First-principles data

| formula | space group | functional | result |
|---|---|---|---|
| Pt2AgZn2 | P4/mbm | DFT (r2SCAN) | mean Bader basin volume (Pt) 19.2 Å³; mean Bader basin volume (Ag) 17.3 Å³; mean Bader basin volume (Zn) 11.0 Å³ |
| LiHgBr3 | Cmc21 | r²SCAN+rVV10 | hole mass (along c) 1.5 m_e; hole mass (along a) 1.9 m_e; hole mass (along b) 2.5 m_e |